DFT results

Q: What does GGA-PBEsol give for Ca3SeTe2 in P-3m1, trigonal?
A: The orientationally averaged effective hole mass (harmonic average) is 0.332 m0, the VRH shear modulus G is 28.00 GPa, the VRH Young's modulus is 69.27 GPa, the second-order elastic constant C11 is 78.61 GPa and the second-order elastic constant C12 is 22.96 GPa.

Q: What does HSE give for Cu3PSe4 in Pmn21?
A: The E_f is -0.28 eV atom⁻¹.

Q: What does HSE give for Y4As3P in Pm-3m, cubic (remark: doubtful: it includes the strain energy of another functional's geometry)?
A: The E_f is -1.82 eV atom⁻¹.

Q: What does HSE give for ZrTaRu2 in P4/mmm, tetragonal (+2.4% uniaxial strain along [100]) (remark: doubtful)?
A: The energy relative to the unstrained structure is 9.838 meV per atom.

Q: What does PBEsol+D3 give for HgO in P3221?
A: The conduction-band effective mass is 1.80 m0.

Q: What does HSE give for Li5HCl4 in I4/mmm, tetragonal (+2% uniaxial strain along [110], other dimensions held)?
A: The computed energy band gap is 5.83 eV.

Q: What does r²SCAN give for a freestanding sheet of Sb4SSeTe4?
A: The orientationally averaged effective hole mass (harmonic average) is 0.291 m0.

Task: estimate the PET-MAD-S 1.6 (machine-learned potential) result for Ba2Cu2HfS5 in C2/m.
Answer: B0 58 GPa

Q: What does WC give for Y3Co2In3 in P-62m?
A: The electronic DOS in a window of about ±0.2 eV centered on the Fermi energy is 0.872 states/eV per atom.

Q: What does r2SCAN+D3(BJ)-ATM give for CH3N3O2Se in P-1, triclinic (on the lattice of CH3N3O2S)?
A: The conduction-band effective mass is 3.51 m0.

Task: estimate the AM05 result for Ta2TiSiC4 in P3m1, trigonal.
Answer: volume 12.7 Å^3/atom

Task: estimate the GGA-PBEsol result for Sc3Fe2Co6Ni in R-3m, rhombohedral.
Answer: unit-cell edge length a 4.751 angstrom, cell parameter along the c axis 23.47 angstrom, calculated density 7.154 g/cm^3 and average distance from each atom to its closest neighbor 2.451 angstrom